[DFT-r2SCAN] Bi2NbO5F (Pca21): nearest-neighbour bond length d(Nb–O) = 1.86 Å, nearest-neighbour bond length d(Nb–F) = 2.19 Å, nearest-neighbour bond length d(Bi–O) = 2.20 Å
[r2SCAN+rVV10] CdIBr2 (P-1): V_zz at the Cd nucleus = -2.26 ×10²¹ V/m², η of the EFG at Cd = 0.82, V_zz at the I nucleus = 145 ×10²¹ V/m², η of the EFG at I = 0.02, magnitude of e²qQ/h at the I site = 2404 MHz, highest I NQR frequency = 721 MHz
[DFT-r2SCAN] LiAcBe2H8 (P-3): K_0 = 23 GPa
[DFT-r2SCAN] BaAg10Zn2 (Fmmm): DOS at the Fermi level = 0.31 per eV per atom
[DFT-r2SCAN] Zn12InGa7 (R-3m): average Bader charge of Zn = 0.01 e, average Bader charge of In = 0.29 e, average Bader charge of Ga = -0.06 e
[r2SCAN+rVV10 shifted to the HSE06 gap] C18H20Cd2N10O12 (P-1): photon energy at which the direct absorption coefficient reaches 1 μm⁻¹ = 4.16 eV, calculated energy difference ΔE (absorption onset minus band gap) = 0.03 eV, photon energy at which the direct absorption coefficient reaches 10 μm⁻¹ = 4.63 eV, linear absorption coefficient (direct transitions, 589 nm) = 0.00 per μm, photovoltaic efficiency limit of a 0.5 μm film from direct optical transitions = 0.0 %
[r2SCAN+rVV10] TlEuPS4 (Pnma): V_zz at the Tl nucleus = 4.53 ×10²¹ V/m², η of the EFG at Tl = 0.68, V_zz at the Eu nucleus = -8.01 ×10²¹ V/m², η of the EFG at Eu = 0.46, magnitude of e²qQ/h at the Eu site = 175 MHz, highest Eu NQR frequency = 50.5 MHz
[DFT-r2SCAN] UCoSn (P-62m): U local moment = 2.22 μB, Sn local moment = -0.04 μB